Computed values

1. chalcopyrite zinc silicon phosphide (I4̄2d), Ge on the Si site, substitution level 1/8: r2SCAN a-axis lattice constant 5.389 Å, c-axis lattice parameter 10.49 Å, avg. dopant–NN distance (4 neighbors) 2.322 Å, atomic volume change ΔΩ/Ω_0 0.631 %
2. monoclinic ordered Cd₀.₂₅Zn₀.₇₅O (Pm), Ga on the Zn site (site 2 of 3), substitution level 1/12: r2SCAN a-axis lattice constant 5.368 Å, cell length b 3.300 Å, c-axis lattice parameter 5.854 Å, avg. dopant–NN distance (4 neighbors) 1.873 Å, atomic volume change ΔΩ/Ω_0 0.355 %
3. L10 manganese aluminum: r2SCAN a-axis lattice constant 2.722 Å, c-axis lattice parameter 3.619 Å; vs lab value: a = 2.77, c = 3.54 Å (τ, tetragonally distorted CsCl type)
4. rock-salt lead telluride, Re on the Pb site, doped with 6.25% rhenium: r2SCAN a-axis lattice constant 6.495 Å, avg. dopant–NN distance (6 neighbors) 2.800 Å, atomic volume change ΔΩ/Ω_0 -1.787 %
5. monoclinic CuS₂Y (P2₁/c), Ca on the Y site, substitution level 1/8: r2SCAN a-axis lattice constant 6.393 Å, cell length b 6.985 Å, c-axis lattice parameter 6.763 Å, avg. dopant–NN distance (11 neighbors) 3.044 Å, atomic volume change ΔΩ/Ω_0 0.778 %
6. tetragonal CrTi₂Zn (P4/mmm): r2SCAN a-axis lattice constant 3.086 Å, c-axis lattice parameter 6.140 Å
7. MgCu2SiSe4 (Pmn21), Sb substituting for Si, 1 in 4: HSE06 a-axis lattice constant 8.052 Å, cell length b 6.910 Å, c-axis lattice parameter 6.604 Å, avg. dopant–NN distance (4 neighbors) 2.629 Å, atomic volume change ΔΩ/Ω_0 2.977 %
8. Y2OS2 (P21/c), P substituting for S (5-fold site), 1 in 16: r2SCAN a-axis lattice constant 8.333 Å, cell length b 6.918 Å, c-axis lattice parameter 6.822 Å, avg. dopant–NN distance (5 neighbors) 2.860 Å, atomic volume change ΔΩ/Ω_0 0.466 %